First-principles data

PET-OMat-S (machine-learned potential) predicts that RbIrSe2 (space group R3m) has a volume of 24.9 Å^3/atom.
r2SCAN predicts that Mo5Pt (space group Cmmm) (on the lattice of V5Pt) (remark: without LO-TO splitting) has a top zone-centre optical mode of 320 cm^-1.
HLE17 predicts that monoclinic Au<sub>2</sub>HgSnTeSe<sub>3</sub> (space group No. 8) has an electronic density of states near the Fermi level (within about 0.2 eV) of 0.070 states/eV per atom.
r²SCAN+D3(BJ)-ATM predicts that tetragonal Li<sub>3</sub>SbS<sub>4</sub> (space group No. 121) has a minimum optical phonon frequency ω<sub>min</sub> at the Γ point (imaginary modes negative) of 106.1 cm^-1, a relative permittivity ε<sub>r</sub> (electronic contribution, averaged over directions) of 4.270, a n<sub>∞</sub> (orientational average) of 2.066 and a refractive index difference n<sub>e</sub> − n<sub>o</sub> of 0.068.
PBEsol predicts that MgZn4O5 (space group I4/m) has a volume of 9.6 Å^3/atom.
PET-MAD-S 1.6+D3(BJ) (machine-learned potential) gives tetragonal BeGaAlTe<sub>4</sub> (space group No. 82) ((001) plane strained biaxially by -0.8%) a strain energy of 0.770 meV atom⁻¹ and an average in-plane normal stress (+ tensile, − compressive) of -0.555 GPa.
PBEsol predicts that InGaNBi (space group Pmn21) (remark: doubtful: it relaxed to a cell whose proportions differ from the given one's by over 8%; without LO-TO splitting) has a top zone-centre optical mode of 513 cm^-1.
PET-MAD-S 1.6 (machine-learned potential) predicts that monoclinic InAl<sub>3</sub>BiAs<sub>3</sub> (space group No. 6) (remark: without LO-TO splitting) has a top zone-centre optical mode of 354 cm^-1.
HSE06 gives RhCu2Ga (space group P4/mmm) an electronic density of states near the Fermi level (within about 0.2 eV) of 0.165 states/eV per atom and a mean Fermi velocity ⟨v<sub>F</sub>⟩ of 8.702 10⁵ m/s.
PBEsol gives orthorhombic Mo<sub>2</sub>VSi<sub>6</sub> (space group No. 21) a bulk elastic modulus of 210 GPa.
HSE06 predicts that Cd3ZnSe3Te (space group Cm) (at 3 GPa) has a maximum first-shell Se–neighbour separation r<sub>max</sub> of 2.645 Å and a volume strain ε<sub>V</sub> of -5.345 %.
LDA gives monoclinic ZrTiPSe<sub>2</sub> (space group No. 10) an electronic density of states near the Fermi level (within about 0.4 eV) of 0.406 states/eV per atom.
optB88-vdW gives tetragonal LuGeTe (space group No. 129) a calculated bandgap of 0.00 eV.
r2SCAN predicts that Pb2CdSn2S5 (space group R-3m) has a unit-cell edge length a of 4.113 Å, a lattice parameter c of 50.18 Å, a volumetric mass density of 6.264 g/cm³, an average nearest-neighbour interatomic distance of 2.885 Å, a shortest Sn–X distance (X in the first shell) of 2.898 Å and a maximum first-shell Sn–neighbour separation r<sub>max</sub> of 2.912 Å.
r2SCAN gives Na2HgSnSSe3 (space group Cm, no. 8) a volume of 29.7 Å^3/atom.
HSE06 gives orthorhombic SbNbO<sub>4</sub> (space group No. 36) ((001) plane strained biaxially by +0.8%) a maximum first-shell Sb–neighbour separation r<sub>max</sub> of 2.177 Å and a strain perpendicular to the (001) plane of -0.797 %.
PBEsol predicts that monoclinic Ru<sub>3</sub>Cu<sub>2</sub>Al<sub>5</sub> (space group No. 10) has a bulk elastic modulus of 181 GPa.
GAM predicts that Cd3Zn4Se7 (space group R3) has an E<sub>form</sub> of -0.53 eV per atom.
HSE06 predicts that cubic Rb<sub>3</sub>As (space group No. 225) has a volume of 38.7 Å^3/atom.
PBEsol predicts that orthorhombic Mn<sub>2</sub>Fe<sub>3</sub> (space group No. 69) (under 6 GPa pressure) has a net spin moment of 1.54 Bohr magnetons per atom.
TPSS gives cubic PtRu<sub>3</sub> (space group No. 221) a volume of 13.9 Å^3/atom.
SCAN+rVV10 predicts that chalcopyrite CdSiAs<sub>2</sub> ([110], [001] shear strain component = +4.5%) has a strain energy of 6.782 meV atom⁻¹ and a shear stress of 2.231 GPa.
HSE06 predicts that Zn2HfSnO6 (space group R3) has a volume of 11.5 Å^3/atom.
vdW-DF2 predicts that rhombohedral Ba<sub>2</sub>LaTaSe<sub>6</sub> (space group No. 148) has a conduction-band effective mass of 0.50 m_e.